Computed values

Crystal, Symmetry, Functional, Result
In3Ni2Co, "P-3m1, trigonal", HSE, D(E) averaged from about 0.2 eV below to about 0.2 eV above E_F 0.233 states/eV per atom; spin polarization near the Fermi level -9.62 %; largest atomic spin magnetic moment 1.834 μB
LuBaP2O8, "P-3m1, trigonal", PBEsol+SOC, D(E) averaged from about 0.4 eV below to about 0.4 eV above E_F 0.780 states/eV per atom